Simulation summary

P21/c monoclinic phase of Hf₀.₇₅Zr₀.₂₅O₂ with Mg dopants at 3.12% of cation sites and charge-neutralizing O vacancies at 1.56% of sites, fully relaxed, single Hf₂₃Zr₈MgO₆₃ SQS by HSE06 (remark: not checked against measurements) → direction-averaged optical permittivity 4.27
P21/c monoclinic phase of HfO₂ with Al dopants on 6.25% of cation sites and Mo co-dopants on 3.12%, fully relaxed, single Hf₂₉Al₂MoO₆₄ SQS by r2SCAN (remark: not checked against measurements) → direction-averaged optical permittivity 4.60
vacancy-compensated, anion-doped Pca2₁ ZrO₂ with C on 1.56% of anion sites and 1.56% of O sites empty, fully relaxed Zr₃₂CO₆₂ supercell by r2SCAN (remark: not checked against measurements) → direction-averaged optical permittivity 5.18
P42/nmc-phase Hf₀.₂₅Zr₀.₇₅O₂ whose cation sites are 6.25% Mg and whose O sites are 3.12% vacant, the vacancies compensating the dopant, fully relaxed, single Zr₂₃Hf₇Mg₂O₆₂ SQS by LDA (remark: not checked against measurements) → direction-averaged optical permittivity 5.32
Mg/Ta co-substituted Pca2₁ Hf₀.₅Zr₀.₅O₂ (Mg on 3.12% of cation sites, Ta on 6.25% of cation sites), fully relaxed, single Zr₁₅Hf₁₄Ta₂MgO₆₄ SQS by LDA (remark: not checked against measurements) → direction-averaged optical permittivity 5.35
polar orthorhombic (Pca21) Hf0.75Zr0.25O2 with Si on 3.12% of the cation sites, stress-free, one quasi-random Hf23Zr8SiO64 cell by LDA (remark: not checked against measurements) → direction-averaged optical permittivity 5.20
tetragonal (P42/nmc) Hf0.5Zr0.5O2 with Y on 3.12% of the cation sites and F on 1.56% of the anion sites, stress-free, one quasi-random Zr16Hf15YO63F cell by LDA (remark: not checked against measurements) → direction-averaged optical permittivity 5.35
Ca/Nb co-substituted Pca2₁ ZrO₂ (Ca on 6.25% of cation sites, Nb on 12.5% of cation sites), fully relaxed, single Zr₂₆Nb₄Ca₂O₆₄ SQS by PBEsol (remark: not checked against measurements) → direction-averaged optical permittivity 5.63
P42/nmc-phase Hf₀.₂₅Zr₀.₇₅O₂ whose cation sites are 6.25% Y and whose O sites are 1.56% vacant, the vacancies compensating the dopant, fully relaxed, single Zr₂₃Hf₇Y₂O₆₃ SQS by r2SCAN (remark: not checked against measurements) → direction-averaged optical permittivity 4.93
Hf₀.₂₅Zr₀.₇₅O₂ (polar orthorhombic Pca2₁) doped with Sc on 12.5% of the cation sublattice and charge-balanced by vacancies on 3.12% of O sites, fully relaxed, single Zr₂₁Hf₇Sc₄O₆₂ SQS by r2SCAN+rVV10 (remark: not checked against measurements) → direction-averaged optical permittivity 4.87